The etch reaction GaF3(s) + 3 HBr(g) → GaBr3(g) + 3 HF(g) of GaF₃ bulk phase in R-3c was studied in RPBE//r²SCAN+rVV10 (remark: only r2SCAN+rVV10 has a lab check's verdict), where its ΔE_rxn per atom removed (overall reaction) equals -0.37 eV.
Within r²SCAN+rVV10, the reaction Zr* + 4 F* + 4 HCOOH(g) → Zr vacancy + Zr(HCOO)4(g) + 4 HF(g) at a top Zr atom (originally bonded to 6 F) on β-ZrF₄ (1̄11) surface (1.80 nm² surface cell) (remark: this method missed its lab check on which materials etch) is found to have a ΔE_rxn per atom removed (overall reaction) of 3.48 eV.
The reaction Zr* + 4 F* + NH3(g) → Zr vacancy + ZrF4(NH3)(g) at a top Zr atom (originally bonded to 6 F; already out on the surface, 6.4 Å from its lattice site) on fluorinated m-ZrO₂(1̄11) with 18.0 F/nm² (after surface restructuring, in a cell of 1.33 nm²) was studied in HSE06-D3(BJ)//r²SCAN+rVV10 (remark: not checked against measurements; the surface has many rebuilt forms, and lower ones may exist; the surface is metastable, as it has a lower form), where its ΔE_rxn per atom removed (overall reaction) equals 1.46 eV.
The reaction Al* + 3 F* + 2 Ga(NMe2)3(g) → Al vacancy + AlF(NMe2)2(g) + 2 GaF(NMe2)2(g) at a top Al atom (originally bonded to 5 F) on alpha-AlF₃(112̄0) (1.39 nm² surface cell) was studied in HSE06-D3(BJ)//r²SCAN+rVV10 (remark: r2SCAN+rVV10 missed its lab check on which materials etch), where its ΔE_rxn per atom removed (overall reaction) equals 4.42 eV.
The etch reaction ScF3(s) + 3 CF3COOH(g) → Sc(CF3COO)3(g) + 3 HF(g) of ScF₃ bulk phase in Pm-3m was studied in ωB97M-V//r²SCAN+rVV10 (remark: only r2SCAN+rVV10 has a lab check's verdict), where its ΔE_rxn per atom removed (overall reaction) equals 3.38 eV.